- BaMnSnF6 [P3, #143]: r2SCAN+U shifted to the HSE06 gap refractive index at long wavelengths 1.67, electronic permittivity 2.77, refractive index at 589 nm 1.69, birefringence at long wavelengths 0.046, birefringence at 589 nm 0.053, Abbe number 39
- Fe2Rh3Ir4 [C2/m, #12]: r2SCAN nearest neighbours (Fe–Rh) 2.58 Å, nearest neighbours (Fe–Ir) 2.64 Å, nearest neighbours (Ir–Ir) 2.65 Å
- K3AgO2 [Ibam, #72]: r2SCAN r2SCAN gap without the coupling 2.24 eV
- C17H15BrO3 [P-1, #2]: r2SCAN+rVV10 volume 9.6 Å³ per atom
- Hf3Au2Zn4 [C2/m]: r2SCAN formation energy -0.38 eV per atom
- KFe(NO3)(PO4) [P-1, #2]: r2SCAN+U distance to the next valence band of its spin 0.00 eV
- NbNiP [Pnma]: r2SCAN states at the Fermi level 0.17 per eV per atom
- La3Rh4Sn2 [C2/m, #12]: r2SCAN colour CIELAB (L*) 76, colour CIELAB (a*) -1, colour CIELAB (b*) -1, colour CIELAB (C*) 2
- La6CoRhIr2 [R3, #146]: r2SCAN interband ε2 (0.5 eV) 48, interband ε2 (0.75 eV) 34, interband ε2 (1 eV) 32, interband ε2 (1.25 eV) 27, interband ε2 (1.5 eV) 24, interband ε2 (2 eV) 17
- BaRhSn [P4/nmm, #129]: r2SCAN unscreened plasma energy of free electrons 3.17 eV, least unscreened plasma energy over polarisations 2.70 eV, lowest plasmon 10.74 eV, plasmonic quality −ε1/ε2 at 633 nm 0.31, sunlight absorbed by an opaque piece 51 %, daylight through a 10 nm film 38 %
- Ba2HoCu3O6 [P4/mmm]: r2SCAN elastic constant (C11) 242 GPa, elastic constant (C12) 113 GPa, elastic constant (C13) 53.6 GPa, elastic constant (C33) 120 GPa, elastic constant (C44) 27.3 GPa, elastic constant (C66) 88.2 GPa
- Ir3Ge7 [Im-3m, #229]: r2SCAN interband ε2 (0.5 eV) 1.6, interband ε2 (0.75 eV) 13, interband ε2 (1 eV) 12, interband ε2 (1.25 eV) 15, interband ε2 (1.5 eV) 20, interband ε2 (2 eV) 18
- YRhIrGa2 [I-4m2, #119]: r2SCAN permittivity at 633 nm (ε1) 0.58, permittivity at 633 nm (ε2) 18
- La2Ag4Ga3Al [P-4m2]: r2SCAN volume 21.2 Å³ per atom
- Sc4MgRh3 [P4/mmm, #123]: r2SCAN unscreened plasma energy of free electrons 3.88 eV, least unscreened plasma energy over polarisations 3.77 eV, lowest plasmon 12.88 eV, plasmonic quality −ε1/ε2 at 633 nm 0.13, sunlight absorbed by an opaque piece 45 %, daylight through a 10 nm film 45 %
- ScRu2Si [Fm-3m, #225]: r2SCAN states at the Fermi level 0.85 per eV per atom
- C9H21Bi [Pc, #7]: r2SCAN+rVV10 gap slope with pressure -85.4 meV/GPa, calculated gap slope with log volume 0.79 eV, calculated least direct gap slope with log volume 0.84 eV, hydrostatic bulk modulus 9.2 GPa
- Li2CePuF8 [I-4, #82]: r2SCAN+U magnetisation 0.44 T
- PbGaPuO5 [C2/c, #15]: r2SCAN+U mean Bader charge (Pb) 1.47 e, mean Bader charge (Ga) 1.93 e, mean Bader charge (Pu) 2.66 e, mean Bader charge (O) -1.21 e
- NbPt3 [Pmmn, #59]: r2SCAN electrons per atom (filled shells, Nb 4d) 4.1, band centre from the Fermi level (filled shells, Nb 4d) -3.47 eV, electrons per atom (filled shells, Pt 5d) 8.9, band centre from the Fermi level (filled shells, Pt 5d) -3.80 eV
- Ag2MgInSe4 [I-4, #82]: r2SCAN+rVV10 colour CIELAB (L*) 46, colour CIELAB (a*) 2, colour CIELAB (b*) -14, colour CIELAB (C*) 14
- Sr6SbP3 [P21/m], 121Sb Mössbauer spectrum: r2SCAN+rVV10 isomer shift against InSb (Sb) 1.48 mm/s, quadrupole coupling (Sb) 1.94 mm/s, field gradient Vzz (Sb) -4.43 ×10²¹ V/m², field gradient's asymmetry (Sb) 0.81
- C6H16Cu2F4N2O6P2 [P21/c]: r2SCAN+rVV10 field gradient Vzz (N) 2.48 ×10²¹ V/m², field gradient's asymmetry (N) 0.13, quadrupole coupling size (N) 1.23 MHz, highest NQR line (N) 0.960 MHz, field gradient Vzz (Cu) -15.2 ×10²¹ V/m², field gradient's asymmetry (Cu) 0.01
- Tl2TiCl5F [I4mm, #107]: r2SCAN+rVV10 volume 24.6 Å³ per atom